Calculated properties

Crystal	Case	Theory	Remark	Most stable charge state over the full E$_F$ range of the a-ZrO$_2$ bandgap [e]
Zr on Al's site near the interface of amorphous ZrO2 on amorphous Al2O3	2.0 Å into the amorphous Al2O3 from interface 1, at a site bonded to 5 O	TASK	one site in one model; shallow levels aren't counted	1